[PBEsol] TaW6Nb [P4/mmm]: lowest optical-branch frequency at the BZ center (negative for an imaginary mode) = 130.4 1/cm
[GFN1-xTB (tight binding)] Al2Ga3P4As [No. 160]: cell volume per atom = 22.2 Å³ per atom